Computed values

* cubic yttria, complex of N at the O position and N at the O position, charge +3, spin 1/2, about C1 symmetry, nucleus: N with 1 N at 1.18 Å and 3 Y at 2.42 to 2.95 Å, part of the defect and with the most spin: HSE06 spin-up minus spin-down p occupation in the atom's PAW sphere 0.268 electrons
* α-Al2O3 (R-3c), Hf on Al's site next to a vacancy of Al, charge +2, spin 2, about C1 symmetry, nucleus: O with 3 Al at 1.90 to 2.05 Å, 2.84 Å from the atom with the most spin: HSE06 (remark: the ground state is unsure) spin-up minus spin-down p occupation in the atom's PAW sphere 0.659 electrons